First-principles data

Mg on W's site in amorphous WSi2, mean over sites; DFT-r2SCAN (remark: a learned potential made the glass); Bader charge of Mg 1.61 e; QTAIM atomic volume of Mg 5.1 Å^3; Mg magmom 0 μ_B; nearest-neighbour distance from Mg 2.58 angstrom
IrAl (Pm-3m), vacancy-mediated magnesium diffusion, substitutional on the Ir site, paired with V_Ir; DFT-r2SCAN; Q<sub>Bader</sub>(Mg), lowest-energy state 1.60 e; Mg magnetic moment in the lowest-energy configuration 0 μ_B; defect relaxation volume in the ground state -1.8 Å^3; d<sub>min</sub>(Mg-Al) in the lowest-energy configuration 2.64 angstrom; d<sub>min</sub>(Mg-Ir) in the lowest-energy configuration 2.94 angstrom